Calculated properties

HF-mediated Si–N bond cleavage in the SiF3-NHSiH3 cluster model of SiN_x in water, extra explicit waters: 2, etchant: 1 M, mechanism: associative by ωB97M-V/SMD//B3LYP-D4 (remark: this method missed its lab check; no saddle was found, so a constrained structure stands in for it) -> electronic energy of the fourth saddle point (Si–N dissociation step) relative to the separated-reactant asymptote -57.1 kJ/mol
rupture of the Ti–O linkage of Ti(OH)3-OTi(OH)3 (a molecular model of TiO2) in water on attack by HO2⁻ (whose O–O linkage stays intact), 3 extra explicit H2O, [etchant] = 1 M, incoming ligand coordinates to the metal first by ωB97M-V/SMD//B3LYP-D4 (remark: this method missed its lab check; includes the metal's uptake of water; the metal may hold too few waters; forms with a further bridge, which can be much lower, were left out) -> electronic energy of the fourth saddle point (Ti–O dissociation step) relative to the separated-reactant asymptote -123.3 kJ/mol